Computed values

amorphous InGaZnO4 (cooled at 3 K/ps), Zn atom (with a share of the trapped electrons; neighbours O at 1.95, 1.97 and 2.02 Å; nearest metal Ga at 2.54 Å; 1.49 Å from the defect) at an O vacancy (charge 0; the missing O was bonded to 1 In, 1 Ga and 2 Zn; nearest metals Ga at 1.5 Å, Zn at 1.5 Å, In at 2.2 Å, Zn at 2.5 Å and Zn at 3.6 Å) | DFT-r2SCAN (remark: not checked against measurements; a learned potential made the glass; with the core hole its sign may differ) | Zn 1s binding energy shift without final-state effects, relative to the Zn average in the defect-free film: 0.77 eV | Zn 1s binding energy shift in the initial-state approximation, relative to the same atom without the defect: 0.82 eV
a-InZnO (In:Zn = 1:3), Zn atom (bonded to 3 O and 1 H; to 4 O without the defect; 1.68 Å from the defect) at an O vacancy holding one H (charge +1; as H on metal; the missing O was bonded to 1 In and 3 Zn; nearest metals Zn at 1.9 Å, Zn at 1.9 Å, Zn at 2.5 Å, In at 2.7 Å and In at 3.3 Å) | DFT-r2SCAN (remark: not checked against measurements; a learned potential made the glass; the structure isn't a minimum in HSE06; without the cell's charged background, about 0.2 eV higher per unit of positive charge; with the core hole its sign may differ) | Zn 1s binding energy shift without final-state effects, relative to the Zn average in the defect-free film: 0.55 eV | Zn 1s binding energy shift in the initial-state approximation, relative to the same atom without the defect: 0.61 eV
amorphous oxide with a metal composition of In:Ga:Zn = 3:1:2, Zn atom (bonded to 4 O; to 5 O without the defect; 3.54 Å from the defect) at an O vacancy (charge 0; the missing O was bonded to 2 In and 1 Ga; nearest metals In at 1.5 Å, In at 1.6 Å, Ga at 2.9 Å, Ga at 3.1 Å and In at 3.4 Å) | DFT-r2SCAN (remark: not checked against measurements; a learned potential made the glass; it may ionize in a larger cell; includes a lasting rearrangement of the glass; with the core hole its sign may differ) | Zn 1s binding energy shift without final-state effects, relative to the Zn average in the defect-free film: 0.04 eV | Zn 1s binding energy shift in the initial-state approximation, relative to the same atom without the defect: -0.15 eV
amorphous In-Ga-Zn oxide (In:Ga:Zn = 1:1:2), Zn atom (bonded to 5 O; 3.59 Å from the defect) at an O vacancy (charge +2; the missing O was bonded to 2 In and 2 Zn; nearest metals Zn at 2.0 Å, In at 2.4 Å, In at 2.4 Å, Zn at 3.0 Å and Ga at 3.4 Å) | DFT-r2SCAN (remark: not checked against measurements; a learned potential made the glass; includes a lasting rearrangement of the glass; without the cell's charged background, about 0.2 eV higher per unit of positive charge; with the core hole its sign may differ) | Zn 1s binding energy shift without final-state effects, relative to the Zn average in the defect-free film: 0.27 eV | Zn 1s binding energy shift in the initial-state approximation, relative to the same atom without the defect: 0.10 eV
a-GaZnO (Ga:Zn = 1:5), Zn atom (bonded to 4 O; 2.57 Å from the defect) at interstitial H (charge -1; as a hydroxyl; nearest metals Zn at 2.5 Å, Zn at 2.6 Å, Zn at 2.7 Å, Zn at 3.0 Å and Zn at 3.0 Å) | DFT-r2SCAN (remark: not checked against measurements; a learned potential made the glass; it may ionize in a larger cell; metals trap two of the electrons, and in HSE06 such forms are almost never as stable as charge +1; without the cell's charged background, about 0.2 eV higher per unit of positive charge; with the core hole its sign may differ) | Zn 1s binding energy shift without final-state effects, relative to the Zn average in the defect-free film: 0.02 eV | Zn 1s binding energy shift in the initial-state approximation, relative to the same atom without the defect: 0.22 eV
amorphous In-Zn oxide (In:Zn = 1:5), Zn atom (bonded to 4 O; 2.58 Å from the defect) at interstitial H (charge +1; as a hydroxyl; nearest metals Zn at 2.5 Å, Zn at 2.5 Å, Zn at 2.6 Å, Zn at 2.7 Å and Zn at 2.8 Å) | DFT-r2SCAN (remark: not checked against measurements; a learned potential made the glass; includes a lasting rearrangement of the glass; without the cell's charged background, about 0.2 eV higher per unit of positive charge; with the core hole its sign may differ) | Zn 1s binding energy shift without final-state effects, relative to the Zn average in the defect-free film: -0.03 eV | Zn 1s binding energy shift in the initial-state approximation, relative to the same atom without the defect: 0.08 eV
a-InZnO (In:Zn = 1:1), Zn atom (neighbours O at 1.91, 1.97, 2.07 and 2.08 Å; nearest metal Zn at 2.89 Å; 2.45 Å from the defect) at interstitial H (charge +1; as a hydroxyl; nearest metals Zn at 2.5 Å, Zn at 2.6 Å, Zn at 2.6 Å, Zn at 2.7 Å and Zn at 2.7 Å) | DFT-r2SCAN (remark: not checked against measurements; a learned potential made the glass; the structure isn't a minimum in HSE06; includes a lasting rearrangement of the glass; without the cell's charged background, about 0.2 eV higher per unit of positive charge; with the core hole its sign may differ) | Zn 1s binding energy shift without final-state effects, relative to the Zn average in the defect-free film: 0.13 eV | Zn 1s binding energy shift in the initial-state approximation, relative to the same atom without the defect: 0.32 eV
amorphous oxide with a metal composition of In:Ga:Zn = 4:1:1, Zn atom (bonded to 4 O; 3.26 Å from the defect) at an O vacancy (charge 0; the missing O was bonded to 3 In and 1 Zn; nearest metals In at 1.7 Å, In at 2.1 Å, Zn at 2.3 Å, In at 2.4 Å and Zn at 3.3 Å) | DFT-r2SCAN (remark: not checked against measurements; a learned potential made the glass; it may ionize in a larger cell; with the core hole its sign may differ) | Zn 1s binding energy shift without final-state effects, relative to the Zn average in the defect-free film: 0.03 eV | Zn 1s binding energy shift in the initial-state approximation, relative to the same atom without the defect: 0.09 eV
amorphous oxide with a metal composition of In:Ga:Zn = 1:3:6, Zn atom (bonded to 4 O; 3.09 Å from the defect) at interstitial H (charge +1; as a hydroxyl; nearest metals Zn at 2.4 Å, Ga at 2.4 Å, Ga at 2.5 Å, Ga at 2.5 Å and Zn at 2.6 Å) | DFT-r2SCAN (remark: not checked against measurements; a learned potential made the glass; includes a lasting rearrangement of the glass; without the cell's charged background, about 0.2 eV higher per unit of positive charge; with the core hole its sign may differ) | Zn 1s binding energy shift without final-state effects, relative to the Zn average in the defect-free film: -0.01 eV | Zn 1s binding energy shift in the initial-state approximation, relative to the same atom without the defect: -0.01 eV